Simulation summary

r2SCAN predicts that CuAgIn2Se2Te2 (P1) (+0.75% shear strain between [010] and [100]) has a mean nearest-neighbour distance of 2.549 angstrom, a minimum distance from In to its nearest neighbors of 2.630 angstrom and a largest In–ligand distance in the first coordination shell of 2.823 angstrom.
r2SCAN predicts that ordered Hf0.5Ti0.5Se2 (Pmn2_1) (keeping the HfTiS4 lattice) has a mean nearest-neighbour distance of 2.443 angstrom and an average distance from the Se site to its first coordination shell of 2.504 angstrom.